Simulation summary

DFT (r2SCAN) run on Cd2HgSe2Te [Cm] finished: mean atomic volume = 31.0 Å³ per atom